DFT (LDA) run on Zr2AuB2 (Cmmm, No. 65) (remark: doubtful: it includes the strain energy of another functional's geometry) finished: formation enthalpy = -0.8 eV per atom
HSE06+D3(BJ) run on Pt5S3Se5Te2 (P3m1), -3% biaxial strain in the (0001) plane (remark: doubtful: it relaxed to a cell whose proportions differ from the given one's by over 8%) finished: calculated band gap = 0.0 eV